{"formula": "a-InGaZnO4 model prepared by cooling at 270 K/ps", "case": "Zn atom (bonded to 4 O; 2.57 Å from the defect) at interstitial H (charge -1; as H on metal; nearest metals Zn at 1.7 Å, In at 1.9 Å, Zn at 2.6 Å, Ga at 2.8 Å and Ga at 3.0 Å)", "xc": "LAK on r2SCAN geometries", "remark": "such values missed their lab check; a learned potential made the glass; usually not the lowest form at this charge; the sign means little, as η is near 1", "⁶⁷Zn quadrupole coupling constant (C_Q) [MHz]": 16.6}